First-principles data

formation of Co(SiCl3)Cl from CoCl2 and SiCl2 via gas-phase insertion by ωB97X-D3(BJ) => Co-Cl distance (reacting bond in the first reactant) 2.09 Å, Co-Cl Mayer bond order (reacting bond in the first reactant) 1.13, Hirshfeld charge on the Co in the first reactant 0.44 e